Calculated properties

| Crystal | Symmetry | Method | κ_L along the highest-κ_L direction (BTE, HSE06, 300 K) [W m⁻¹ K⁻¹] |
|---|---|---|---|
| Mg6SeS5 | C2/m | HSE06 hybrid DFT | 6.33 |